Calculated properties

amorphous HfO2 with 6.7 OH per nm², reaction MoO2Cl2 → MoO2Cl* + Cl* at a full inhibitor layer of bis(dimethylamino)dimethylsilane (bound by SiMe2(NMe2)2 + H* → SiC4H12N* + C2H7N; 1.7 per nm²), 1.19 nm² cell by r2SCAN+rVV10 (remark: not checked against measurements; in the adsorbed product the ligand only bridges to the surface; one patch of a glass that a learned potential made) => reaction energy before product desorption, relative to the separated reactants -1.57 eV
bare W(110), reaction [C4H9S]* + MoO2Cl2 → Cl* + [C4H9S]MoO2Cl* at a full inhibitor layer of butanethiol (bound by BuSH → C4H9S* + ½ H2; 6.1 per nm²), 1.48 nm² cell, gas at 10 Pa by transition-state theory on optB88-vdW//r2SCAN+rVV10 (remark: not checked against measurements; from a constrained structure, not a true saddle; the top may be a constrained point on the way into the layer; with estimated vibrations) => log10 of the back-reaction rate constant in s⁻¹ at 400 °C -4.6, log10 γ (γ = reaction probability per collision) at 400 °C -19.1
(101) face of α-cristobalite (SiO2) bearing 4.9 OCH3 groups per square nanometer, reaction RuO4 → RuO4* (with its Ru=O added across a bond of the surface's Si, which opens), simulation cell cross-section 1.63 nm² by r2SCAN+rVV10 (remark: not checked against measurements; the product is barely a minimum) => reaction energy before product desorption, relative to the separated reactants 1.36 eV
amorphous-like RuO2 layer on Ru(0001) with 3.8 surface OH per nm² (modelling Ru's native oxide), reaction [C4H9S]* + HfCl4 → Cl* + [C4H9S]HfCl3 at a full inhibitor layer of butanethiol (bound by BuSH + OH* → C4H9S* + H2O; 3.8 per nm²), simulation cell cross-section 1.57 nm² by optB88-vdW//r2SCAN+rVV10 (remark: not checked against measurements; from a constrained structure, not a true saddle; its electronic state is in doubt; one patch of a glass that a learned potential made) => ETS relative to the separated reactants -0.13 eV, Ea from the adsorbed state 1.17 eV
TiN(111), with a full layer of O in the places of the next N, and H on one O in three, carrying the product of O-H* + Ru(EtCp)2 → O-Ru(EtCp)* + EtCpH, reaction Ru(EtCp)* + H2 → RuH* + EtCpH, simulation cell cross-section 0.93 nm² by r2SCAN+rVV10 (remark: a structure isn't fully relaxed; the precursor's own reaction is doubtful) => length of the Ru-H bond created by the reaction, measured in the product 1.60 Å
Si(100)(2×1) saturated with one NH2/H pair per dimer (all NH2 on one side of the row), reaction Si-H* + MoOCl4 → Si-MoOCl3* + HCl, simulation cell cross-section 1.18 nm² by optB88-vdW//r2SCAN+rVV10 (remark: r2SCAN+rVV10 missed its lab check on barriers; an electron probably moves on adsorption) => Ea from the adsorbed state 1.09 eV
pristine Ru(0001), bis(ethylcyclopentadienyl)ruthenium adsorbed on a full inhibitor layer of (tert-butyl)(dimethylamino)dimethylsilane (bound by SiMe2(tBu)(NMe2) → SiC8H20N* + ½ H2; 1.9 per nm²), less one molecule per cell,, simulation cell cross-section 1.57 nm² by r2SCAN+rVV10 (remark: not checked against measurements; the inhibitors move aside, over an unknown barrier) => adsorption energy for molecular (undissociated) adsorption, negative if favourable -1.77 eV
pristine Cu(111), reaction HfCp(NMe2)3 → C11H22HfN3* + H* (by C-H scission; HfCp(NMe2)3 = (cyclopentadienyl)tris(dimethylamido)hafnium) at a full inhibitor layer of (dimethylamino)dimethyl(octyl)silane (bound by SiMe2(nOct)(NMe2) → SiC12H28N* + ½ H2; 1.3 per nm²), simulation cell cross-section 1.48 nm² by rev-vdW-DF2//r2SCAN+rVV10 (remark: not checked against measurements; a product has no bond to the surface, and might desorb; the inhibitors move aside, over an unknown barrier) => reaction energy before product desorption, relative to the separated reactants 0.56 eV
pristine Pt(111), tricarbonyl(trimethylenemethane)ruthenium adsorbed on a full inhibitor layer of 3-hexyne (bound by hexyne → C6H9* + ½ H2; 3.0 per nm²), surface cell area 1.67 nm², p = 10 Pa by transition-state theory on optB88-vdW//r2SCAN+rVV10 (remark: not checked against measurements; with estimated vibrations) => base-10 logarithm of the equilibrium fractional coverage of the intact adsorbate at 250 °C, without reactions -7.0
amorphous Al2O3 with 7.2 OH per nm², reaction O-H* + ZnEt2 → O-ZnEt* + C2H6 (ZnEt2 = diethylzinc) at a full inhibitor layer of (dimethylamino)trimethylsilane (bound by SiMe3(NMe2) + H* → SiC3H9* + C2H7N; 2.7 per nm²), 1.11 nm² cell, gas at 10 Pa by transition-state theory on HSE06-D3(BJ)//r2SCAN+rVV10 (remark: not checked against measurements; one patch of a glass that a learned potential made; the slab has a lower form; with estimated vibrations) => Arrhenius activation energy Ea with the adsorbed state as initial state, T = 250 °C 0.67 eV, base-10 logarithm of the unimolecular rate constant from the adsorbed state in s⁻¹ at 250 °C 5.7, log10 of the back-reaction rate constant in s⁻¹ at 250 °C -2.5, log10 γ (γ = reaction probability per collision) at 250 °C -4.8